Simulation summary

| Crystal | Case | Functional | Remark | Bulk-referenced IP of the surface with the higher vacuum energy [eV] | Ionization energy from the bulk VBM at the surface with the lower vacuum level [eV] |
|---|---|---|---|---|---|
| unsupported 6-cation-layer (010) slab cleaved from ferroelectric o-Hf0.5Zr0.5O2 (Pca21) | c-axis polarization, plane-by-plane Hf/Zr alternation, top and bottom each with 1 NH in place of O per 27 Å² cell | one-shot HSE06 on r2SCAN+rVV10 orbitals and geometries | this method missed its lab check; sensitive to the arrangement of H; the k-mesh can miss a band edge | 7.65 | 7.62 |